Simulation summary

Compound	Symmetry	Case	Functional	Shortest distance between the two La atoms [Å]
orthorhombic LaZr7Si4	Immm	close pair	r²SCAN	2.926
triclinic La2Ti13Se12	P1	close pair	r²SCAN	3.059